Computed values

Crystal & Case & Method & Remark & Shortest distance from Nb to N [Å] & Mean change in the bond vectors far from the dopants [Å] \\
\hline
free-standing (001) slab of monoclinic (P21/c) ZrO$_2$ with 6 cation layers & 2 × 1 lateral supercell, no passivation, Nb_Zr ×1 and N_O ×1 per 54 Å² cell, dopants in the second cation plane & r2SCAN+rVV10 & not checked against measurements & 1.88 & 0.02 \\